{"compound": "CsZr3F13", "space_group": "P-3m1, No. 164", "method": "r²SCAN+rVV10", "E_f [eV/atom]": -3.97}
{"compound": "L12 TiNi3", "space_group": "Pm-3m", "method": "r²SCAN", "E_f [eV/atom]": -0.45, "observed": "TiNi3 (hexagonal, P63/mmc): formation enthalpy = -33.5 kcal/mol (298 K)"}
{"compound": "Ca(BrO3)2", "space_group": "P-3, No. 147", "method": "r²SCAN+rVV10", "E_f [eV/atom]": -0.72, "observed": "Ca(BrO3)2 (phase not stated): formation enthalpy = -163.9 kcal/mol (298 K)"}
{"compound": "Ga7Ge2", "space_group": "P-1, No. 2", "method": "r²SCAN", "E_f [eV/atom]": 0.08}
{"compound": "FrDy2AlO5", "space_group": "Pnma, No. 62", "method": "r²SCAN", "E_f [eV/atom]": -3.20}
{"compound": "Na15CaIn4O9F11", "space_group": "R3m", "method": "r²SCAN", "E_f [eV/atom]": -2.51}
{"compound": "Ca4Ga5As", "space_group": "Cm, No. 8", "method": "r²SCAN", "E_f [eV/atom]": -0.70}
{"compound": "CaMnSi", "space_group": "P4/nmm, No. 129", "method": "r²SCAN", "E_f [eV/atom]": -0.53}
{"compound": "Rb2K4CdP2Te", "space_group": "P4/mmm, No. 123", "method": "r²SCAN", "E_f [eV/atom]": -0.62}
{"compound": "Mg3O2", "space_group": "I4/mmm, No. 139", "method": "r²SCAN", "E_f [eV/atom]": -2.16}
{"compound": "CrMn2SiC", "space_group": "Cmcm, No. 63", "method": "r²SCAN", "E_f [eV/atom]": -0.15}
{"compound": "Nb5O7", "space_group": "Cmmm", "method": "r²SCAN", "E_f [eV/atom]": -2.48}
{"compound": "Ti3Al2O", "space_group": "P4132, No. 213", "method": "r²SCAN", "E_f [eV/atom]": -1.28}
{"compound": "calcium orthosilicate", "space_group": "P-42m, No. 111", "method": "r²SCAN", "E_f [eV/atom]": -3.11, "observed": "Ca2SiO4 (β, P21/c): formation enthalpy = -538 kcal/mol, or -3.333 eV/atom (single crystal, 298 K)"}
{"compound": "MgSn5N4", "space_group": "P-6m2", "method": "r²SCAN+rVV10", "E_f [eV/atom]": -0.16}
{"compound": "palladium monogermanide", "space_group": "P213, No. 198", "method": "r²SCAN", "E_f [eV/atom]": -0.27}
{"compound": "InC", "space_group": "C2/m", "method": "r²SCAN", "E_f [eV/atom]": 0.69}
{"compound": "Sc2HfO5", "space_group": "P-1, No. 2", "system": "spin-unpolarized", "method": "r²SCAN", "E_f [eV/atom]": -3.70}
{"compound": "NiZrSe5", "space_group": "P21/m", "method": "r²SCAN+rVV10", "E_f [eV/atom]": -0.82}
{"compound": "YMgFe2", "space_group": "Pmma, No. 51", "method": "r²SCAN", "E_f [eV/atom]": 0.00}
{"compound": "Sn3S5", "space_group": "P21/m", "method": "r²SCAN+rVV10", "E_f [eV/atom]": -0.51}
{"compound": "Sr2AgCdSnBi", "space_group": "P3m1, No. 156", "method": "r²SCAN", "E_f [eV/atom]": -0.64}
{"compound": "Co2RuO4", "space_group": "Imm2", "method": "r²SCAN", "E_f [eV/atom]": -1.18}
{"compound": "RhSbO3(TeO3)", "space_group": "P1, No. 1", "method": "r²SCAN+rVV10", "E_f [eV/atom]": -1.17}